DFT results

orthorhombic Sc5Bi (Cmmm, no. 65); DFT (r2SCAN); shortest Sc–Bi bond length 3.16 angstrom; first-neighbor distance r(Sc–Sc) 3.16 angstrom
orthorhombic Na2HgNiF7 (Imma, no. 74); r2SCAN+U; electron DOS effective mass 7.3 m_0; N_C (300 K) 4.9e+20 cm^-3; energy offset of the next same-spin conduction band 0.06 eV; hole effective mass 2.8 m_0; density-of-states mass m_d* for holes 8.8 m_0; effective density of states in the valence band at 300 K 6.5e+20 cm^-3
monoclinic Hf5O2 (C2/c, no. 15); DFT (r2SCAN); main component V_zz of the EFG tensor at O 0.75 ×10²¹ V/m²; asymmetry parameter of the electric field gradient at O 0.78; magnitude of the O quadrupole coupling constant 0.467 MHz; highest-frequency O NQR line 0.128 MHz
monoclinic Na6Ge2S7 (C2/c, no. 15); DFT (r2SCAN); main component V_zz of the EFG tensor at Ge 5.29 ×10²¹ V/m²; asymmetry parameter of the electric field gradient at Ge 0.28; magnitude of the Ge quadrupole coupling constant 25.1 MHz; highest-frequency Ge NQR line 4.16 MHz
tetragonal Sr2RuPt3Ge4 (P-4m2, no. 115); DFT (r2SCAN); mean atomic volume 19.3 Å^3/atom
monoclinic UTeO6 (P21/c, no. 14); DFT (r2SCAN); shortest Te–O bond length 1.91 angstrom; shortest U–O bond length 2.07 angstrom
tetragonal Sc2MnGa8 (P4/mmm, no. 123); DFT (r2SCAN); K_0 82 GPa
rhombohedral NdH2Br (R-3m, no. 166); r2SCAN+rVV10; electron DOS effective mass 2.8 m_0; N_C (300 K) 1.2e+20 cm^-3; E_CB2 − E_CB1 0.27 eV; hole effective mass 0.29 m_0; density-of-states mass m_d* for holes 0.73 m_0; effective density of states in the valence band at 300 K 1.6e+19 cm^-3